Simulation summary

transition-state theory on RPBE gives a single Co adatom on Cu(100) with a quarter monolayer of N (remark: not checked against measurements; the adatom is metastable, as it's lower once it enters or rearranges the surface; the added element's arrangement is assumed; the prefactor is assumed, and may be tenfold off) an adatom hop rate per path along the easy diffusion direction at 25 °C of 850000 s⁻¹, an adatom hop rate per path along the easy diffusion direction at 100 °C of 2.6e+07 s⁻¹, an adatom hop rate per path along the easy diffusion direction at 250 °C of 1.3e+09 s⁻¹ and an adatom hop rate per path along the easy diffusion direction at 400 °C of 1.3e+10 s⁻¹.
transition-state theory on PBEsol predicts that a lone Cu adatom on two epitaxial Co monolayers strained to the in-plane lattice of the underlying Rh(111) (remark: not checked against measurements; the adatom is metastable, as it's lower once it enters or rearranges the surface; the added element's arrangement is assumed; only a scale, as the barrier is under 3 kT) has an adatom hop rate per path along the easy diffusion direction at 100 °C of 2e+11 s⁻¹, an adatom hop rate per path along the easy diffusion direction at 250 °C of 4e+11 s⁻¹ and an adatom hop rate per path along the easy diffusion direction at 400 °C of 5.9e+11 s⁻¹.